Simulation summary

formula & case & method & remark & energy of segregation from the centre of the film (negative if exothermic) [eV per Al] \\
\hline
slab model of the monoclinic HfO2 (-111) surface (P21/c, free-standing, 6 cation layers) & bare, doped with 1 Al for Hf and 1 F for O per 44 Å² cell, dopants in the second cation layer & r²SCAN on r²SCAN+rVV10 geometries & the same calculation in r2SCAN+rVV10 missed its lab check & -0.288 \\